DFT results

amorphous InGaZnO4 of low density (5.24 g/cm³), O atom (bonded to 2 In and 1 Zn; 1.97 Å from the defect) at interstitial H (charge -1; as a hydroxyl; nearest metals Zn at 2.3 Å, Zn at 2.6 Å, In at 2.9 Å, In at 3.0 Å and In at 3.3 Å) by r²SCAN (remark: such values missed their lab check; a learned potential made the glass; metals trap two of the electrons, and in HSE06 such forms are almost never as stable as charge +1) -> ¹⁷O quadrupolar coupling constant C_Q 3.05 MHz, EFG asymmetry parameter η 0.13